DFT results

A Ga atom (bonded to 4 O; 3.78 Å from the defect) at interstitial H (charge +1; as a hydroxyl; nearest metals In at 2.5 Å, In at 2.6 Å, In at 2.7 Å, Zn at 2.9 Å and Ga at 3.2 Å) in low-density amorphous InGaZnO₄ (4.75 g/cm³) was studied in HSE06 on r²SCAN geometries (remark: such values missed their lab check; a learned potential made the glass; the sign means little, as η is near 1), where its gallium-71 quadrupolar coupling C_Q equals 19.3 MHz.